{"formula": "Ti4NbN5", "sg": "I4/m", "case": "(100) face, t_film = 6.8 Å", "xc": "PBE", "density of states N(E) averaged over approximately E_F ± 0.2 eV [states/eV per atom]": 0.500}
{"formula": "zinc blende InN", "case": "(110) face, t_film = 7.1 Å", "xc": "LDA", "surface formation energy [J m⁻²]": 1.63}